Calculated properties

ordered Al0.25In0.75As in P-43m, #215 / PBE (remark: doubtful) / empirical-model Hv: 3.575 GPa / polycrystalline P-wave velocity: 3.933 km/s / isotropic aggregate V_S: 2.179 km/s / Debye temperature from elastic constants: 238.2 K
Al4PSbAs2 in Pm, #6 / PBE+D3(BJ) / empirical-model Hv: 6.012 GPa / polycrystalline P-wave velocity: 5.831 km/s / isotropic aggregate V_S: 3.321 km/s / Debye temperature from elastic constants: 383.1 K
ordered AlAs0.75P0.25 in P-43m, #215 / r2SCAN / empirical-model Hv: 7.080 GPa / polycrystalline P-wave velocity: 6.481 km/s / isotropic aggregate V_S: 3.716 km/s / Debye temperature from elastic constants: 437.1 K
Al2GaB3N6 in Cm / PBEsol / empirical-model Hv: 21.27 GPa / polycrystalline P-wave velocity: 10.47 km/s / isotropic aggregate V_S: 5.934 km/s / Debye temperature from elastic constants: 969.9 K
ordered Sn0.75Si0.25C in P-43m, #215 / PBEsol / empirical-model Hv: 15.39 GPa / polycrystalline P-wave velocity: 6.802 km/s / isotropic aggregate V_S: 4.035 km/s / Debye temperature from elastic constants: 547.7 K
Al5GaP3As3 in Cm / PBEsol / empirical-model Hv: 6.538 GPa / polycrystalline P-wave velocity: 6.380 km/s / isotropic aggregate V_S: 3.595 km/s / Debye temperature from elastic constants: 427.7 K
SnSi3C4 in P-43m / PBE / empirical-model Hv: 22.03 GPa / polycrystalline P-wave velocity: 9.300 km/s / isotropic aggregate V_S: 5.752 km/s / Debye temperature from elastic constants: 829.1 K
Al3GaSb2As2 in Fmm2, #42 / PBE / empirical-model Hv: 5.051 GPa / polycrystalline P-wave velocity: 4.877 km/s / isotropic aggregate V_S: 2.817 km/s / Debye temperature from elastic constants: 311.2 K